Calculated properties

A C atom (in a molecule with no bond to the surface; bonded to 3 H and C; C-C 1.51 Å; one of 3 alike) of intact adsorbed Zr(NEtMe)4 on α-cristobalite SiO$_2$(101) surface with 4.9 single silanol groups per nm² (coverage 0.61 per nm²) was studied in PBEsol ΔSCF on r²SCAN+rVV10 geometries (remark: its lab check passed, but had no case like this; at best metastable, as a reacted form is lower), where its C 1s BE (vs. E$_{vac}$ of the adsorbate-free surface, one-point calibration to experiment) equals 289.84 eV.